First-principles data

At the LDA level, a (0 1 0) slab of Cu2HgSiSeTe3 [Cm, monoclinic] (thickness t = 4.3 Å) (remark: doubtful: the cells may differ in a second way, such as a distortion that only some of them made, so their differences needn't come from the stated change) shows a calculated direct gap E_g,dir of 1.024 eV.

According to HSEsol, Mg2AgAlSe4 [I-42m, tetragonal] has a calculated direct gap E_g,dir of 2.794 eV.